crystal	symmetry	case	method	remark	result
NbWTa₂Si₄	Pmm2	-	HISS	-	calculated band gap 0.00 eV
Ta₂W₂Nb	I4mm	-	r2SCAN+rVV10	-	volume 17.0 A^3/atom
Sc2NiAs	Amm2	-2% biaxial strain in the (001) plane	PET-OMat-S (machine-learned potential)	without LO-TO splitting	highest phonon wavenumber at q = 0 (without LO–TO splitting) 272 cm^-1
ordered Cd₀.₂₅Hg₀.₇₅Te	I4̄2m	1 GPa	DFT-LDA	-	lowest q = 0 optical phonon frequency ν_opt (minus sign if imaginary) 18.12 cm^-1
ordered Mg₀.₂₅Hg₀.₂₅Zn₀.₅S	P3m1	-	DFT (PBEsol)	-	elastic constant C13 46.14 GPa; elastic constant C33 125.1 GPa; elastic constant C44 17.33 GPa; Poisson's ratio (Hill) 0.350; longitudinal sound velocity v_l (polycrystalline) 4.528 km/s; S-wave velocity of the polycrystalline material 2.174 km/s
TaNbN2	Pmc21	-	PET-OMAD-S (machine-learned potential)	without LO-TO splitting	highest phonon wavenumber at q = 0 (without LO–TO splitting) 618 cm^-1
H-phase Ti₂AlN	-	-0.5% (0001) biaxial strain	HSE06 hybrid DFT	-	near-Fermi-level density of states (DOS, window half-width ≈ 0.2 eV) 0.349 states/eV per atom; E(ε) − E(0) 0.771 meV/atom; average in-plane stress (tensile positive) -1.881 GPa
Ti₂Si	I4/mcm	-	r2SCAN+SOC	-	enthalpy of formation -0.72 eV per atom
ordered Ba₀.₅Sr₀.₅F₂	P4/mmm	-	DFT (PBEsol)	-	average electron effective mass 0.54 m₀
ordered Sc₀.₆Al₀.₄N	I4/mmm	-	DFT (PBEsol)	-	elastic constant C33 405.8 GPa; elastic constant C44 188.1 GPa; Poisson's ratio (Hill) 0.194; longitudinal sound velocity v_l (polycrystalline) 10.31 km/s; S-wave velocity of the polycrystalline material 6.353 km/s; Debye temperature Θ_D from the average sound velocity 961.8 K
ordered Hf₀.₅Zr₀.₅Rh₃	P4/mmm	-	HSE06 hybrid DFT	-	volume 14.9 A^3/atom
hexagonal WC	P-6m2	+0.8% uniaxial strain along [0001]	rev-vdW-DF2	-	lowest q = 0 optical phonon frequency ν_opt (minus sign if imaginary) 571.9 cm^-1
RbZnAs	P6̄m2	constrained to the KZnAs lattice	DFT (PBEsol)	-	calculated minimum vertical band gap 0.586 eV
ordered CdSn₀.₅Ge₀.₅As₂	I4̄	-	PET-OMat-S (machine-learned potential)	-	volume 28.0 A^3/atom
Ca₂AlNO₂	Cmc2₁	-	PBE0	-	volume 14.7 A^3/atom
TaNb₂Si₂	P4/mbm	-	PET-MAD-S 1.6 (machine-learned potential)	-	elastic constant C44 97.62 GPa; Poisson's ratio (Hill) 0.248; longitudinal sound velocity v_l (polycrystalline) 5.925 km/s; S-wave velocity of the polycrystalline material 3.431 km/s; Debye temperature Θ_D from the average sound velocity 452.1 K